Computed values

DFT-r2SCAN gives Ac6TcO12 (R-3) an actinium electric field gradient (V$_{zz}$) of -42.2 ×10²¹ V/m², a η$_Q$(Ac) of 0.61, a technetium electric field gradient (V$_{zz}$) of -12.6 ×10²¹ V/m², a η$_Q$(Tc) of 0.00, a modulus of the technetium nuclear quadrupole coupling e²Qq/h of 39.3 MHz and a highest NQR transition frequency for Tc of 6.55 MHz.

DFT-r2SCAN gives Ca2YNbO6 (C2/m) a niobium electric field gradient (V$_{zz}$) of -2.26 ×10²¹ V/m², a η$_Q$(Nb) of 0.02, a modulus of the niobium nuclear quadrupole coupling e²Qq/h of 17.5 MHz and a highest NQR transition frequency for Nb of 2.91 MHz.

DFT-r2SCAN gives Ca$_3$Ce$_2$ZrN$_6$ (C2/m) a cerium electric field gradient (V$_{zz}$) of 15.6 ×10²¹ V/m², a η$_Q$(Ce) of 0.04, a zirconium electric field gradient (V$_{zz}$) of 2.47 ×10²¹ V/m², a η$_Q$(Zr) of 0.15, a modulus of the zirconium nuclear quadrupole coupling e²Qq/h of 10.5 MHz and a highest NQR transition frequency for Zr of 3.14 MHz.

DFT-r2SCAN predicts that YbCoGa$_5$ (P4/mmm) has a cobalt electric field gradient (V$_{zz}$) of -1.11 ×10²¹ V/m², a η$_Q$(Co) of 0.00, a modulus of the cobalt nuclear quadrupole coupling e²Qq/h of 11.3 MHz and a highest NQR transition frequency for Co of 2.42 MHz.

DFT-r2SCAN gives GaAlN$_2$ (P3m1) a gallium electric field gradient (V$_{zz}$) of 1.04 ×10²¹ V/m², a η$_Q$(Ga) of 0.00, a modulus of the gallium nuclear quadrupole coupling e²Qq/h of 4.29 MHz, a highest NQR transition frequency for Ga of 2.15 MHz, an aluminum electric field gradient (V$_{zz}$) of 0.29 ×10²¹ V/m² and a η$_Q$(Al) of 0.00.

r2SCAN+rVV10 predicts that Ba4GaSb4 (P42/nmc) has a barium electric field gradient (V$_{zz}$) of -3.69 ×10²¹ V/m², a η$_Q$(Ba) of 0.72, a modulus of the barium nuclear quadrupole coupling e²Qq/h of 21.1 MHz, a highest NQR transition frequency for Ba of 11.4 MHz, a gallium electric field gradient (V$_{zz}$) of 0.66 ×10²¹ V/m² and a η$_Q$(Ga) of 0.00.

r2SCAN+rVV10 predicts that PbZnIn$_2$Br$_6$ (R-3) has a lead electric field gradient (V$_{zz}$) of 8.81 ×10²¹ V/m², a η$_Q$(Pb) of 0.00, a zinc electric field gradient (V$_{zz}$) of 0.157 ×10²¹ V/m², a η$_Q$(Zn) of 0.00, a modulus of the zinc nuclear quadrupole coupling e²Qq/h of 0.463 MHz and a highest NQR transition frequency for Zn of 0.139 MHz.

DFT-r2SCAN predicts that CaRh$_2$GaSn (P4/nmm) has a calcium electric field gradient (V$_{zz}$) of -0.49 ×10²¹ V/m², a η$_Q$(Ca) of 0.00, a modulus of the calcium nuclear quadrupole coupling e²Qq/h of 0.484 MHz, a highest NQR transition frequency for Ca of 0.104 MHz, a gallium electric field gradient (V$_{zz}$) of 4.53 ×10²¹ V/m² and a η$_Q$(Ga) of 0.00.

DFT-r2SCAN predicts that Co$_5$RhS$_8$ (F-43m) has a rhodium electric field gradient (V$_{zz}$) of 0.00 ×10²¹ V/m².

r2SCAN+U+rVV10 gives LiTl3Co2Cl8 (P-3m1) a lithium electric field gradient (V$_{zz}$) of -0.011 ×10²¹ V/m², a η$_Q$(Li) of 0.02, a modulus of the lithium nuclear quadrupole coupling e²Qq/h of 0.011 MHz, a highest NQR transition frequency for Li of 0.005 MHz, a cobalt electric field gradient (V$_{zz}$) of 0.90 ×10²¹ V/m² and a η$_Q$(Co) of 0.02.

DFT-r2SCAN gives Ba$_3$Ga$_2$Al$_3$ (Cmcm) a gallium electric field gradient (V$_{zz}$) of 3.61 ×10²¹ V/m², a η$_Q$(Ga) of 0.17, a modulus of the gallium nuclear quadrupole coupling e²Qq/h of 14.9 MHz and a highest NQR transition frequency for Ga of 7.50 MHz.

r2SCAN+rVV10 gives Rb3Ce2ThSe6 (C2/m) a thorium electric field gradient (V$_{zz}$) of 6.41 ×10²¹ V/m², a η$_Q$(Th) of 0.04, a modulus of the thorium nuclear quadrupole coupling e²Qq/h of 482 MHz and a highest NQR transition frequency for Th of 145 MHz.

r2SCAN+U predicts that vanadium(II) phosphate (P2$_1$/c) has a phosphorus electric field gradient (V$_{zz}$) of -1.47 ×10²¹ V/m² and a η$_Q$(P) of 0.76.

DFT-r2SCAN gives SrGa$_2$Al$_2$ (I4/mmm) a strontium electric field gradient (V$_{zz}$) of 1.36 ×10²¹ V/m², a η$_Q$(Sr) of 0.00, a modulus of the strontium nuclear quadrupole coupling e²Qq/h of 10.0 MHz, a highest NQR transition frequency for Sr of 1.67 MHz, a gallium electric field gradient (V$_{zz}$) of -6.77 ×10²¹ V/m² and a η$_Q$(Ga) of 0.00.

r2SCAN+U predicts that Mn3O5F (P2/m) has a fluorine electric field gradient (V$_{zz}$) of -10.7 ×10²¹ V/m² and a η$_Q$(F) of 0.76.

DFT-r2SCAN gives Y$_2$Cu$_4$Zn$_5$ (Immm) an yttrium electric field gradient (V$_{zz}$) of 5.61 ×10²¹ V/m², a η$_Q$(Y) of 0.18, a copper electric field gradient (V$_{zz}$) of -2.15 ×10²¹ V/m², a η$_Q$(Cu) of 0.26, a modulus of the copper nuclear quadrupole coupling e²Qq/h of 11.4 MHz and a highest NQR transition frequency for Cu of 5.78 MHz.